Simulation summary

Task: estimate the r²SCAN result for CaGdCuSeS2 (Cmcm).
Answer: net magnetization 0.00 μB per atom